Task: estimate the HSE06 with 45% exact exchange result for Rb4O15 (P1) (share: 45).
Answer: band gap by HSE06 with 45% exact exchange 1.71 eV